{"formula": "BePt2Zn", "sg": "#123", "xc": "PBEsol", "e-ph-limited resistivity at 300 K, minimised over current direction [uOhm cm]": 3.17, "ratio of the resistivity along the least conductive direction to that along the most conductive": 1.35, "ρ_ph(77 K) from Ziman's resistivity formula [uOhm cm]": 0.64, "phonon-limited TCR at 300 K [% per K]": 0.38, "electron mean free time in the Drude model at 300 K [fs]": 22.2, "ħω_p (PBEsol) [eV]": 7.58}
{"formula": "BaLiPb3", "sg": "#107", "xc": "PBEsol", "e-ph-limited resistivity at 300 K, minimised over current direction [uOhm cm]": 22.53, "ratio of the resistivity along the least conductive direction to that along the most conductive": 8.26, "ρ_ph(77 K) from Ziman's resistivity formula [uOhm cm]": 7.48, "phonon-limited TCR at 300 K [% per K]": 0.34, "electron mean free time in the Drude model at 300 K [fs]": 7.3, "ħω_p (PBEsol) [eV]": 4.59}
{"formula": "KAlSn", "sg": "P4/nmm", "xc": "PBEsol", "e-ph-limited resistivity at 300 K, minimised over current direction [uOhm cm]": 34.68, "ratio of the resistivity along the least conductive direction to that along the most conductive": 120.23, "ρ_ph(77 K) from Ziman's resistivity formula [uOhm cm]": 10.17, "phonon-limited TCR at 300 K [% per K]": 0.352, "electron mean free time in the Drude model at 300 K [fs]": 11.9, "ħω_p (PBEsol) [eV]": 2.82}
{"formula": "Al4LiRu3", "sg": "#47", "xc": "r2SCAN", "e-ph-limited resistivity at 300 K, minimised over current direction [uOhm cm]": 11.91, "ratio of the resistivity along the least conductive direction to that along the most conductive": 1.47, "ρ_ph(77 K) from Ziman's formula with r2SCAN [uOhm cm]": 1.98, "r2SCAN phonon-limited TCR at 300 K [% per K]": 0.378, "τ_Drude (300 K, r2SCAN) [fs]": 15.2, "plasma energy ħω_p (r2SCAN) [eV]": 4.81}
{"formula": "Al3Ni2Y", "sg": "#191", "xc": "PBEsol", "e-ph-limited resistivity at 300 K, minimised over current direction [uOhm cm]": 13.02, "ratio of the resistivity along the least conductive direction to that along the most conductive": 1.93, "ρ_ph(77 K) from Ziman's resistivity formula [uOhm cm]": 2.89, "phonon-limited TCR at 300 K [% per K]": 0.37, "electron mean free time in the Drude model at 300 K [fs]": 11.8, "ħω_p (PBEsol) [eV]": 4.65}
{"formula": "MgB", "sg": "P63/mmc", "xc": "PBEsol", "e-ph-limited resistivity at 300 K, minimised over current direction [uOhm cm]": 5.70, "ratio of the resistivity along the least conductive direction to that along the most conductive": 1.90, "ρ_ph(77 K) from Ziman's resistivity formula [uOhm cm]": 0.30, "phonon-limited TCR at 300 K [% per K]": 0.56, "electron mean free time in the Drude model at 300 K [fs]": 25.8, "ħω_p (PBEsol) [eV]": 5.30}
{"formula": "AgGaISr2", "sg": "#160", "xc": "PBEsol", "e-ph-limited resistivity at 300 K, minimised over current direction [uOhm cm]": 31.07, "ratio of the resistivity along the least conductive direction to that along the most conductive": 33.12, "ρ_ph(77 K) from Ziman's resistivity formula [uOhm cm]": 9.30, "phonon-limited TCR at 300 K [% per K]": 0.35, "electron mean free time in the Drude model at 300 K [fs]": 11.0, "ħω_p (PBEsol) [eV]": 3.12}
{"formula": "ZrSiTe", "sg": "P4/nmm", "xc": "PBEsol", "e-ph-limited resistivity at 300 K, minimised over current direction [uOhm cm]": 16.42, "ratio of the resistivity along the least conductive direction to that along the most conductive": 4.31, "ρ_ph(77 K) from Ziman's resistivity formula [uOhm cm]": 2.62, "phonon-limited TCR at 300 K [% per K]": 0.39, "electron mean free time in the Drude model at 300 K [fs]": 49.1, "ħω_p (PBEsol) [eV]": 2.12}